Simulation summary

overlayer of Al₂O₃ on (001)-oriented GaAs terminated by gallium atoms, As atom (bonded to 3 Ga at 2.37 to 2.46 Å and 1 Mg at 2.50 Å; bonded to the added Mg; 2.2 Å into the GaAs from the interface) at a Ga dangling bond (backed by two As and one O) with Mg in place of the Ga (charge 0; at the interface) in a stack by PBEsol ΔSCF on HSE06 geometries (remark: atoms' shifts narrowly missed their lab check; one small model of the interface; includes a wider rearrangement of the stack; atoms move off their sites; the defect has rebonded away from its first site) → As 3d BE shift (reference: mean line position inside defect-free GaAs) -0.62 eV, initial-state term of the As 3d XPS chemical shift, measured from the mean peak position within the GaAs layer of the defect-free model -0.77 eV, contribution of final-state effects to the arsenic 3d XPS peak shift from the mean position inside the GaAs without the defect 0.15 eV
CuAu-I ordered In₀.₅Ga₀.₅As, pair made of substitutional Sn on the In site and the In vacancy (Sn_In–V_In), In and Ga in alternate (001) planes (the real alloy is mostly random), charge -2, atom: As with 2 Ga at 2.49 to 2.50 Å and 1 Sn at 2.61 Å, 2.2 Å from the defect by r2SCAN ΔSCF (remark: such values missed their lab check; one k-point can split like atoms by about 0.3 eV) → change in arsenic 3d binding energy from its perfect-crystal value -0.52 eV, initial-state term of ΔE_B(As 3d) (defective minus perfect crystal) -0.48 eV, core-hole screening component of the arsenic 3d XPS chemical shift vs. the defect-free crystal -0.04 eV
zinc-blende GaAs (F-43m), As on Ga's site next to Zn on Ga's site, charge -1, atom: As with 3 Ga at 2.42 to 2.43 Å and 1 Zn at 2.43 Å, 2.4 Å from the defect by HSE06 ΔSCF on r2SCAN geometries (remark: such values missed their lab check; one k-point can split like atoms by about 0.3 eV) → change in arsenic 3d binding energy from its perfect-crystal value -0.50 eV
overlayer of Al₂O₃ on (001)-oriented In₀.₅Ga₀.₅As terminated by arsenic atoms, As atom (bonded to 1 Ga at 2.45 Å, 1 Al at 2.59 Å and 1 In at 2.67 Å; 2.3 Å from the defect's centre; 0.8 Å into the In0.5Ga0.5As from the interface) at an As dangling bond (backed by one Al, one Ga and one In) with added OH (charge -2; 0.1 Å into the In0.5Ga0.5As from the interface) in a stack by PBEsol ΔSCF on HSE06 geometries (remark: atoms' shifts narrowly missed their lab check; one small model of the interface; the alloy is an ordered stand-in; the passivant doesn't stay bonded at the defect; the defect has rebonded away from its first site) → As 3d BE shift (reference: mean line position inside defect-free In₀.₅Ga₀.₅As) -0.77 eV, initial-state term of the As 3d XPS chemical shift, measured from the mean peak position within the In₀.₅Ga₀.₅As layer of the defect-free model -0.78 eV, contribution of final-state effects to the arsenic 3d XPS peak shift from the mean position inside the In₀.₅Ga₀.₅As without the defect 0.01 eV